Within LDA, cubic C2InSnY6 (space group Fm-3m) is found to have a DOS within ~0.2 eV of EF of 0.296 states/eV per atom.
trigonal BSc2 (space group P-3m1) was studied in LDA, where its DOS within ~0.2 eV of EF equals 1.230 states/eV per atom and its Fermi velocity averaged over the Fermi surface equals 1.942 10⁵ m/s.